At the HSE06-D3(BJ)//r2SCAN+rVV10 level, the reaction O-H* + SiMe3(NC4H8) → O-SiMe3* + pyrrolidine (first ligand exchange) on hydroxylated monoclinic HfO2(-111) surface with terminal and bridging OH densities of 2.3 and 2.3 nm⁻², respectively (1.31 nm² slab cell) (remark: not checked against measurements) shows an adsorption energy before reaction (negative if bound) of -1.46 eV, a reaction energy from separated reactants to separated products of -1.14 eV, an E(adsorbed products) − E(separated reactants), before desorption of -1.78 eV and a desorption energy of the gaseous product of 0.63 eV.
According to r2SCAN+rVV10, the etch step (*O)2SiF2 + HCOOH(g) → (*O)SiF2(OCHO) + *OH (HCOOH breaking the Si-O back bond) on hydroxylated α-quartz SiO2(0001) surface with a geminal silanol density of 9.7 OH/nm² (lateral cell area of 1.44 nm²) (remark: not checked against measurements) has an adsorption energy before reaction (negative if bound) of -0.78 eV, a ΔE from the separated reactants to the product of 0.57 eV and a reaction energy relative to the separated reactants, at the most favorable site found of 0.05 eV.
According to RPBE//r2SCAN+rVV10, the reaction PH2C(CH3)3(g) → PH2* + C(CH3)3* (dissociative adsorption; the two halves go to the two atoms of one dimer) at whichever two nearby dimer atoms give the lowest path (bare Si and bare Si) on adsorbate-free Si(001)-(2×1) (2.36 nm² slab cell) (remark: not checked against measurements) has an adsorption energy before reaction (negative if bound) of -0.85 eV and a ΔE_rxn from the separated reactants to the product of -1.59 eV.
According to ωB97M-V//r2SCAN+rVV10, the reaction SiHCl3(g) → SiHCl2* + Cl* (dissociative adsorption; SiHCl2 goes to the Ge atom and Cl to the Si atom) at the two atoms of one dimer (bare Si and bare Ge) on otherwise H-covered Si(001)-2×1 (2.36 nm² cell) (remark: not checked against measurements) has an adsorption energy before reaction (negative if bound) of -0.52 eV and a ΔE_rxn from the separated reactants to the product of -2.35 eV.